At the r²SCAN+rVV10 level, ordered LiInSe1.5S0.5 (C2) shows a mean Bader basin volume (Li) of 3.7 Å³, a mean Bader basin volume (In) of 20.5 Å³, a mean Bader basin volume (Se) of 38.7 Å³ and a mean Bader basin volume (S) of 35.1 Å³.

According to r²SCAN+rVV10, C12H10Br2Te (I4_1) has a mean Bader basin volume (C) of 11.4 Å³, a mean Bader basin volume (H) of 6.2 Å³, a mean Bader basin volume (Te) of 24.8 Å³ and a mean Bader basin volume (Br) of 40.2 Å³.